DFT results

At the rev-vdW-DF2//r²SCAN+rVV10 level, the etch step (*Si)GeH3 → *SiH + GeH2(g) (GeH2 leaving; once the site has reacted with 2 H2) on Si$_{0.5}$Ge$_{0.5}$(100)(2×1) with two H per dimer (one on each atom) (1.22 nm² cell, at the germanium atom that initially has bonds of 1.53, 1.53 and 1.54 Å to hydrogen and 2.40 Å to silicon and loses the 1.53 and 2.40 Å bonds) (remark: r2SCAN+rVV10 missed its lab check on barriers; a lower path may exist; one random arrangement of the alloy; the products lie above the transition state; the saddle covers only part of the step) shows an activation barrier of 1.27 eV and an overall barrier (largest rise from any state to a later one, desorption included) of 1.78 eV.

According to RPBE//r²SCAN+rVV10, the etch step (*O)3SiF + HF(g) → (*O)2SiF2 + *OH (HF breaking the Si-O back bond, with a neighbouring group of the surface as the proton's relay) on α-cristobalite SiO2(101) with 4.9 NH2 per nm² (1.63 nm² cell) (remark: r2SCAN+rVV10 missed its lab check on barriers; the surface is metastable, as it has a lower form) has an activation barrier (from the adsorbed state) of 1.39 eV, a transition-state energy (relative to the separated reactants) of 0.96 eV and a reverse barrier of 0.96 eV.

According to RPBE//r²SCAN+rVV10, the reaction N-H* + SiH3Me → N-SiH2Me* + H2 (first ligand exchange) on (0001) surface of β-Si$_3$N$_4$ covered with NH$_2$ (6.0 nm⁻²) and NH (6.0 nm⁻²) (in-plane supercell area of 1.50 nm²) (remark: r2SCAN+rVV10 missed its lab check on barriers) has an activation barrier (from the adsorbed state) of 1.72 eV, a transition-state energy (relative to the separated reactants) of 1.85 eV, a reverse barrier (from the adsorbed products) of 2.02 eV and an overall barrier (largest rise from any state to a later one, desorption included) of 1.85 eV.

According to RPBE//r²SCAN+rVV10, the etch step (*Ge)GeH2Cl + H(g) → *Ge• + GeH3Cl(g) (H• breaking the last Ge-Ge back bond) on H-terminated Ge(111) with one H per top-layer Ge atom (surface area of 1.25 nm² per cell) (remark: r2SCAN+rVV10 missed its lab check on barriers; semilocal DFT tends to lower or remove radicals' barriers) has an activation barrier (from the adsorbed state) of 0.14 eV, a transition-state energy (relative to the separated reactants) of 0.18 eV, a reverse barrier (from the adsorbed products) of 1.47 eV and an overall barrier (largest rise from any state to a later one, desorption included) of 0.18 eV.

According to r²SCAN+rVV10, the etch step CHF3(g) → CHF2 (on 1 Al and 1 O) + F (on 1 Al) (CHF3 breaking its C-F bond) on bare α-Al2O3(1-102) (1.22 nm² cell) (remark: not checked against measurements) has an activation barrier (from the adsorbed state) of 1.42 eV, a transition-state energy (relative to the separated reactants) of 0.59 eV, a reverse barrier of 2.48 eV and an overall barrier (largest rise from any state to a later one) of 1.42 eV.